orthorhombic CoCr$_5$ (Cmmm) by PBEsol (remark: doubtful) -> incompressibility 244 GPa
α-OsP4 (P21/c), (010) surface, 4.7 Å film by HISS -> E$_{vac}$ − E$_{VBM}$ 5.98 eV
rhombohedral ZnCdMg$_2$Te$_4$ (R3m) by MACE-MPA-0 (machine-learned potential) -> cell volume per atom 33.8 Å3/atom
rhombohedral Ga$_5$In$_2$PAs$_6$ (R3m), v$_{In}^{0}$ (site 2 of 2), supercell of 42 atoms by PBEsol (remark: doubtful: it relaxed to a cell whose proportions differ from the given one's by over 8%) -> total magnetic moment per cell 0.536 μB, maximum site-projected spin moment 0.083 μB
tetragonal Hf$_3$Si$_2$ (P4/mbm) by r2SCAN-L -> mean density of states in a window of roughly ±0.4 eV centred on E$_F$ 0.645 states/eV per atom
CeSbTe, (001)-cut slab, thickness: approx. 9 Å by optPBE-vdW -> work function Φ 4.87 eV
tetragonal In$_2$Al$_3$AgSe$_8$ (P$\bar{4}$) by r²SCAN -> incompressibility 34 GPa
trigonal Mo$_3$NbSe$_4$Te$_4$ (P3m1), vanadium incorporated on the molybdenum sublattice (next to 6 Se), substituted fraction x = 1/9 by r2SCAN+rVV10 -> unit-cell parameter a 3.467 angstrom, lattice constant c 26.84 angstrom, mean distance between the dopant and its 6 nearest neighbours 2.516 angstrom, ΔV/V (per-atom volumes) -0.590 %
orthorhombic Ag$_2$SrGeS$_4$ (I222), (001) facet, 3.8 Å thick by PET-MAD-S 1.6 (machine-learned potential) -> specific surface energy 0.43 J/m2
orthorhombic Al$_3$Ir (Cmcm), (001) facet, 12.7 Å thick by PET-MAD-S 1.6 (machine-learned potential) -> specific surface energy 2.00 J/m2
hexagonal scandium antimonide (ScSb) (P6$_3$/mmc) by r²SCAN -> unit-cell parameter a 4.159 angstrom, lattice constant c 13.73 angstrom
β-bismuth tantalate, Ru$_{Ta}$ (site 1 of 2), substituted fraction x = 1/4 by PBEsol -> total magnetic moment per cell 3 μB
tetragonal PdV (P4/nmm) by r²SCAN (remark: doubtful) -> Fermi-surface average of v$_F$ 2.903 10⁵ m/s
tetragonal BiPd$_6$Ca (P4/mmm), Sc$_{Ca}$, substituted fraction x = 1/4 by HSEsol -> mean density of states in a window of roughly ±0.4 eV centred on E$_F$ 0.267 states/eV per atom
cubic Al$_2$Mo$_3$C (P4$_1$32), Si$_{Al}$, substituted fraction x = 1/8 by r²SCAN -> mean density of states in a window of roughly ±0.4 eV centred on E$_F$ 0.588 states/eV per atom
monoclinic WYN$_3$ (P2$_1$/m), Hf$_{Y}$, substituted fraction x = 1/8 by r2SCAN+D3(BJ)-ATM -> calculated widest band gap in the vicinity of the Fermi level 1.535 eV, calculated E$_{LUMO}$ − E$_{HOMO}$ 0.000 eV
hexagonal SnCsSb (P6$_3$mc) by PBEsol -> incompressibility 23 GPa
hexagonal Pd$_3$V (P6$_3$/mmc), Pt$_{Pd}$, substituted fraction x = 1/18 by HSE06 (remark: doubtful: the cells may be in different spin or electronic states, so their differences needn't come from the stated change) -> mean density of states in a window of roughly ±0.4 eV centred on E$_F$ 0.354 states/eV per atom, spin polarization around the Fermi energy 19.90 %, maximum site-projected spin moment 2.029 μB
tetragonal Pt$_2$FeTa (P4/mmm), Pt$_{Fe}^{0}$, supercell of 32 atoms by PBEsol -> mean density of states in a window of roughly ±0.4 eV centred on E$_F$ 0.560 states/eV per atom, spin polarization around the Fermi energy -41.68 %, total magnetic moment per cell 5.43 μB, maximum site-projected spin moment 1.171 μB
D03-ordered triiron aluminide, Ag$_{Al}$, dopant: Ag, 12.5% by mBEEF -> mean density of states in a window of roughly ±0.4 eV centred on E$_F$ 0.786 states/eV per atom, spin polarization around the Fermi energy -55.70 %, total magnetic moment per cell 59.83 μB, maximum site-projected spin moment 2.626 μB
cubic Al$_2$Ti$_6$N (Fm$\bar{3}$m), Zr$_{Ti}$, substituted fraction x = 1/24 by PBEsol -> mean density of states in a window of roughly ±0.4 eV centred on E$_F$ 1.033 states/eV per atom
tetragonal Ti$_4$HfC$_5$ (I4/mmm), v$_{C}^{0}$ (next to 4 Hf and 2 Ti), supercell of 50 atoms by r²SCAN -> mean density of states in a window of roughly ±0.4 eV centred on E$_F$ 0.147 states/eV per atom
cubic ZnIrCrTi (F$\bar{4}$3m), (110) facet, 6.4 Å thick by LDA (remark: doubtful: it includes the strain energy of another functional's geometry) -> specific surface energy 2.50 J/m2
Au7AgIn6Sn2 (Pmm2) by PBEsol -> mean density of states in a window of roughly ±0.4 eV centred on E$_F$ 0.327 states/eV per atom
tetragonal InRh$_3$Mg$_2$ (P4/mmm), (110) facet, 4.4 Å thick by SCAN+rVV10 -> work function Φ 4.26 eV
TaNb2P3 (Cm), neutral H interstitial, 48-atom cell, from the pure elements by r2SCAN+SOC (remark: doubtful: it includes the strain energy of another functional's geometry) -> ΔE$_f$ -0.13 eV
GeCr2VSe6 (R3) by PBEsol -> cell volume per atom 19.9 Å3/atom
cubic potassium hexabromoosmate (K$_2$OsBr$_6$) (Fm$\bar{3}$m) by r²SCAN -> mean density of states in a window of roughly ±0.4 eV centred on E$_F$ 0.392 states/eV per atom, spin polarization around the Fermi energy -99.22 %, maximum site-projected spin moment 1.520 μB
Ni3In (P63/mmc), Na substituting for In, 1 in 6 by HSE03 (remark: doubtful: the average over energy may be far from the value at the Fermi level itself, and can even change the other way) -> spin polarization around the Fermi energy -31.72 %
YRh2Sn (P63/mmc), neutral Rh-on-Y antisite, 32-atom cell by HSE06 -> mean density of states in a window of roughly ±0.4 eV centred on E$_F$ 0.493 states/eV per atom
Rb2MnSe2 (Ibam), neutral Rb interstitial, 30-atom cell by SOGGA (remark: not the ground state; doubtful: the moment doesn't fit the electron count, so bands are partly filled on this k-mesh) -> total magnetic moment per cell 29.11 μB, maximum site-projected spin moment 4.184 μB
DyCuSb2 (P4/nmm) by PBEsol -> unit-cell parameter a 4.294 angstrom, lattice constant c 9.501 angstrom, ρ 8.903 g/cm3, mean nearest-neighbour (NN) spacing 2.859 angstrom, smallest interatomic separation 2.630 angstrom